Computed values

Rb4Ce3ThS8 in No. 166 by r²SCAN+rVV10 => electron occupation of the 4p subshell per rubidium atom 6.0, occupied Rb 4p band center relative to the Fermi level -12.78 eV, electron occupation of the 5d subshell per cerium atom 1.8, electron occupation of the 4f subshell per cerium atom 1.3, occupied Ce 4f band center relative to the Fermi level -1.04 eV, electron occupation of the 6d subshell per thorium atom 2.3
SrGaAlSe4 in No. 125 by r²SCAN+SOC => band gap E_g including spin-orbit coupling (r2SCAN) 2.23 eV
ZrH2Te in R3m by r²SCAN => bulk modulus 89 GPa
Sc2ZrZn8 in Immm by r²SCAN => mean Bader basin volume V_Bader of Sc 11.4 Å3, mean Bader basin volume V_Bader of Zr 16.9 Å3, mean Bader basin volume V_Bader of Zn 17.4 Å3